DFT results

When Hf2IrPt (Cmcm, no. 63) is calculated with r2SCAN meta-GGA, the avg. Bader charge (Hf) is 1.82 e, the avg. Bader charge (Ir) is -2.07 e and the avg. Bader charge (Pt) is -1.57 e.
When LaAgTeSe (P21/c) is calculated with r2SCAN+rVV10, the avg. Bader charge (Ag) is 0.09 e, the avg. Bader charge (La) is 1.80 e, the avg. Bader charge (Te) is -0.76 e and the avg. Bader charge (Se) is -1.12 e.